DFT results

PtSbAs (Pmn21) was studied in r2SCAN+rVV10, where its atomic volume equals 21 Å³ per atom.

Within r2SCAN, ScNbO4 (P-1, triclinic) is found to have a density of 5.08 g/cm³ and a crystal binding energy relative to isolated atoms of 6.99 eV per atom.